DFT results

crystal	system	theory	remark	initial-state O 1s core-level shift (CLS) from the mean O binding energy in the defect-free film [eV]	O 1s BE shift (initial state only, same atom, defective minus pristine) [eV]
amorphous InGaZnO4 of low density (5.53 g/cm³)	O atom (bonded to 2 In and 1 Zn; 3.30 Å from the defect) at interstitial H (charge +1; as a hydroxyl; nearest metals Ga at 2.5 Å, In at 2.7 Å, In at 2.7 Å, In at 2.8 Å and Zn at 3.1 Å)	r²SCAN	not checked against measurements; a learned potential made the glass; without the cell's charged background, about 0.2 eV higher per unit of positive charge; with the core hole its sign may differ	0.03	0.03